Computed values

formula & space group & system & method & remark & result \\
\hline
(101) Ag2TeI4 surface & No. 87 & film 11.0 angstroms in thickness & HSEsol & - & calculated minimum direct band gap 2.476 eV \\
B2NP & No. 31 & - & HSE06 & - & calculated minimum direct band gap 1.512 eV; harmonic mean of the directional hole effective masses 0.348 m_0 \\
CdHg4S2Se3 & Imm2 & (100) surface, 6.4 Å film & HSE06 & - & calculated minimum direct band gap 1.635 eV \\
(100) MgBeSn2As4 surface & No. 82 & film 14.4 angstroms in thickness & HISS & - & calculated minimum direct band gap 1.704 eV \\
BiRhBr6 & C2 & sheet, 3 layers & r2SCAN+D3(BJ) & - & calculated minimum direct band gap 1.665 eV \\
(100) Ag2GeS2Se surface & No. 36 & film 11.8 angstroms in thickness & HSE06 & - & calculated minimum direct band gap 2.043 eV \\
(100) Li3BrI2 surface & No. 44 & film 10.9 angstroms in thickness & r2SCAN+rVV10 & - & calculated minimum direct band gap 5.097 eV \\
(001) foordite SnNb2O6 surface & - & film 5.6 angstroms in thickness & HSE03 & doubtful: the cells may differ in a second way, such as a distortion that only some of them made, so their differences needn't come from the stated change & calculated minimum direct band gap 4.008 eV \\
In3Ga3S2Te4 & No. 8 & 2D sheet, number of layers: 2 & HSE06+D3 & - & calculated minimum direct band gap 1.946 eV \\
(11-20) Cd4Se3Te surface & No. 160 & film 8.7 angstroms in thickness & HISS & - & calculated minimum direct band gap 2.439 eV \\
(010) BaAuBiSe3 surface & No. 11 & film 6.4 angstroms in thickness & HSE06 & doubtful: the cells may differ in a second way, such as a distortion that only some of them made, so their differences needn't come from the stated change & calculated minimum direct band gap 1.372 eV \\
(11-20) InGa3AsSb3 surface & No. 160 & film 10.8 angstroms in thickness & r2SCAN+D3(BJ)-ATM & - & calculated minimum direct band gap 0.769 eV \\